AgNiInF6 (space group P-31c) | HSE06 hybrid DFT | calculated band gap: 3.7 eV